MoGaGe (I4mm, #107) by r2SCAN meta-GGA => E_f 0.0 eV atom⁻¹
NaLaGeSe4 (P2_1, #4) by r²SCAN+rVV10 => mean atomic volume 27 A^3/atom